According to hybrid DFT (HSE06), an O vacancy holding two H in amorphous In-Ga oxide (In:Ga = 3:1) (mean over sites, EF = Ec, versus ½O₂ and ½H₂) (remark: a learned potential made the glass; not checked against measurements) has an E_f (q = +2) of 2.16 eV and an E_f (q = 0) of 4.13 eV.